DFT results

Crystal; Case; Theory; Remark; Defect formation enthalpy in charge state -1 [eV]; Defect formation enthalpy in charge state -2 [eV]; Defect formation enthalpy in charge state -3 [eV]
amorphous TiO2; Co on Ti's site, mean over sites, Fermi level at the valence band's top, against fcc Co and ω-Ti; r²SCAN; "the same calculation in HSE06 failed its lab check; a learned potential made the glass"; 8.55; 10.48; 13.58